The (100) surface of GaV3O9 in C2/c was studied in r²SCAN+U (remark: with the H2O split), where its H<sub>2</sub>O adsorption energy at a metal or metalloid cation site equals -1.43 eV and its cation-site adsorption energy of H<sub>2</sub>O relative to that of NH<sub>3</sub> equals 0.40 eV. Within r²SCAN+U with 4 eV on Fe, the (211) surface of Fe2GeO4 in Fd-3m (on: cation, u: Fe 4) (remark: with the H2O split) is found to have a H<sub>2</sub>O adsorption energy at a metal or metalloid cation site of -2.96 eV. BaTi<sub>4</sub>O<sub>6</sub>(210) surface in P4/mmm was studied in r²SCAN+U (remark: with the H2O split), where its H<sub>2</sub>O adsorption energy at a metal or metalloid cation site equals -1.13 eV and its cation-site adsorption energy of H<sub>2</sub>O relative to that of NH<sub>3</sub> equals -0.28 eV. Sr<sub>2</sub>MoO<sub>4</sub>(001) surface in Cmce (on: cation) was studied in r²SCAN+U (remark: with the H2O split), where its H<sub>2</sub>O adsorption energy at a metal or metalloid cation site equals -1.46 eV.